First-principles data

According to DFT (r2SCAN), Hf3Ni3Sb4 in I-43d has a net spin moment of 0.00 μB/atom.
According to DFT (r2SCAN), CuSiPS in Pca2_1, orthorhombic has a calculated E_gap of 1.20 eV.